DFT results

Task: estimate the r²SCAN+SOC result for a titanium atom occupying an yttrium lattice site in tetragonal Y2ScTe2 (space group #127) (substitution level 1/12).
Answer: substitution energy E_sub 1.7 eV

Q: What does PET-OMat-S (machine-learned potential) give for a cadmium atom occupying a calcium lattice site in tetragonal Ca2MnPd3As4 (space group #115) (substitution level 1/8)?
A: The substitution energy E_sub is 2.7 eV.

Task: estimate the r²SCAN+D3(BJ)-ATM result for Ga substituting for In (6-fold site) in Ba2In2O5 (space group Ima2) (1 in 8).
Answer: substitution energy E_sub -0.2 eV

Q: What does GGA-PBEsol give for a tantalum atom occupying a zirconium lattice site (site 2 of 2) in hexagonal Zr4AuC2As (space group #187) (substitution level 1/16)?
A: The substitution energy E_sub is 0.6 eV.

Task: estimate the PET-OMat-S (machine-learned potential) result for a hafnium atom occupying a zirconium lattice site (6-fold site) in trigonal ZrWC2 (space group #143) (substitution level 1/9).
Answer: substitution energy E_sub -0.1 eV

Q: What does DFT-LDA give for Te substituting for S (site 1 of 3) in Y3CuSiS7 (space group P63) (1 in 28) (remark: doubtful: it includes the strain energy of another functional's geometry)?
A: The substitution energy E_sub is 2.0 eV.

Task: estimate the r²SCAN result for Sn substituting for In in La2Ag4InGa3 (space group P-4m2) (1 in 4).
Answer: substitution energy E_sub -0.1 eV

Q: What does HSE give for Cu substituting for Pt in Ca3PtZn3 (space group P-1) (1 in 4) (remark: doubtful: it includes the strain energy of another functional's geometry)?
A: The substitution energy E_sub is 2.0 eV.